Simulation summary

compound, case, theory, remark, distance of closest approach at 1000 eV [Å], distance of closest approach at 3000 eV [Å]
an isolated pair of neutral Li and Ar atoms, "lowest electronic state found, head-on collision, by centre-of-mass energy", scalar-relativistic LDA, not checked against measurements, 0.2372, 0.1242